{"formula": "C14H8CuP6O2", "sg": "P-1", "case": "at 3 GPa", "xc": "rVV10", "length of lattice vector a [angstrom]": 4.145, "cell parameter along the b axis [angstrom]": 6.928, "c lattice constant [angstrom]": 12.94, "volumetric mass density [g/cc]": 2.169, "average nearest-neighbor distance ⟨dNN⟩ [angstrom]": 1.311}
{"formula": "C2 Cr3 Mo1 Nb1", "sg": "Cm", "xc": "GGA-PBEsol", "remark": "doubtful: the average over energy may be far from the value at the Fermi level itself, and can even change the other way", "electronic density of states near the Fermi level (within about 0.2 eV) [states/eV per atom]": 0.648}
{"formula": "Sc2AsPO6", "sg": "R3m", "xc": "HSE06", "calculated E_gap [eV]": 5.0}
{"formula": "Au4 V1", "sg": "C2/m", "case": "+1% biaxial strain in the (100) plane", "xc": "GGA-PBEsol", "volume [Å³/atom]": 16}
{"formula": "Ga1 Ta1 W2", "sg": "Ama2", "xc": "r²SCAN", "volumetric mass density [g/cc]": 16.11, "average nearest-neighbor distance ⟨dNN⟩ [angstrom]": 2.588, "length of lattice vector a [angstrom]": 5.036, "cell parameter along the b axis [angstrom]": 7.116, "c lattice constant [angstrom]": 7.112, "mean distance between the gallium site and the 12 closest atoms [angstrom]": 2.813}
{"formula": "TiPt2SSe5", "sg": "P3m1", "case": "+2% biaxial strain in the (0001) plane", "xc": "rev-vdW-DF2", "electronic density of states near the Fermi level (within about 0.2 eV) [states/eV per atom]": 0.279, "strain-induced change in total energy [meV/atom]": 7.601, "⟨σ∥⟩ (tension positive) [GPa]": 2.914}
{"formula": "Nb2MoS2Se4", "sg": "P3m1", "xc": "r2SCAN+D3(BJ)", "electronic density of states near the Fermi level (within about 0.2 eV) [states/eV per atom]": 0.574}
{"formula": "Ba1 F6 In1 V1", "sg": "P312", "xc": "HSE06", "largest atomic spin magnetic moment [Bohr magnetons]": 1.867}